Compound	Symmetry	Case	Theory	Calculated band gap [eV]
WMoS₃Se	-	2D slab	hybrid DFT (HSE06)	2.1
Ga₂In₂P₃As	I4̄m2	-	GW (G₀W₀@PBE)	1.1